DFT results

Q: What does DFT-PBEsol give for substitutional arsenic on the silicon site (AsSi) (site 6 of 6) in triclinic PdSi3P2 (P1, no. 1) (on 1 of 18 sublattice sites)?
A: The computed gap between the highest occupied and lowest unoccupied levels is 0.000 eV.

Q: What does DFT-r2SCAN give for substitutional palladium on the magnesium site (PdMg) in magnesia (MgO) (on 1 of 27 sublattice sites)?
A: The computed gap between the highest occupied and lowest unoccupied levels is 1.787 eV.

Task: estimate the DFT-PBEsol result for substitutional bismuth on the tellurium site (BiTe) (next to 4 Hg) in tetragonal Hg2ZnTe3 (I-4m2, no. 119) (on 1 of 15 sublattice sites).
Answer: computed gap between the highest occupied and lowest unoccupied levels 0.000 eV

Task: estimate the DFT-HSE06 result for the neutral lead vacancy (VPb) in monoclinic Pb2Ti4O9F2 (C2/m, no. 12) (34-site supercell).
Answer: computed gap between the highest occupied and lowest unoccupied levels 2.237 eV

Q: What does HSEsol give for substitutional titanium on the zirconium site (TiZr) in orthorhombic ZrPdGe (Pnma, no. 62) (25% Ti-doped)?
A: The computed gap between the highest occupied and lowest unoccupied levels is 0.000 eV.

Task: estimate the HSE06+D3(BJ) result for P substituting for Te (next to 3 Sb) in BiSb2Te3 (P-3m1) (1 in 18).
Answer: computed gap between the highest occupied and lowest unoccupied levels 0.000 eV and computed largest energy gap near the Fermi level 0.210 eV

Task: estimate the DFT-HSE06 result for Sn substituting for P (site 1 of 2) in CaP (P-62m) (1 in 18) (remark: doubtful: the run may have ended in a false, metastable or unconverged electronic or spin state).
Answer: computed gap between the highest occupied and lowest unoccupied levels 0.000 eV, total spin magnetic moment of the cell 0.500 Bohr magnetons and maximum local spin moment 0.080 Bohr magnetons

Q: What does GAM give for substitutional lead on the gallium site (PbGa) (site 1 of 5) in trigonal ordered In0.375Ga0.625Sb (P3m1, no. 156) (on 1 of 15 sublattice sites)?
A: The computed gap between the highest occupied and lowest unoccupied levels is 0.000 eV.

Task: estimate the r2SCAN+rVV10 result for In3Al3N5P (Cm).
Answer: computed gap between the highest occupied and lowest unoccupied levels 0.000 eV

Task: estimate the DFT-HSE06 result for the neutral boron vacancy (VB) in hexagonal Mg2ZnBN3 (P63/mmc, no. 194) (42-site supercell).
Answer: computed gap between the highest occupied and lowest unoccupied levels 1.438 eV, total spin magnetic moment of the cell 1 Bohr magnetons and maximum local spin moment 0.300 Bohr magnetons

Q: What does DFT-PBEsol give for neutral antisite mercury on the cesium sublattice (HgCs) in rhombohedral Cs2SnHgBr6 (R-3, no. 148) (30-site supercell)?
A: The computed gap between the highest occupied and lowest unoccupied levels is 0.000 eV.

Q: What does DFT (LDA) give for substitutional nickel on the iron site (NiFe) (site 1 of 3) in rhombohedral W2Fe3Al2 (R3m, no. 160) (on 1 of 12 sublattice sites)?
A: The computed gap between the highest occupied and lowest unoccupied levels is 0.000 eV.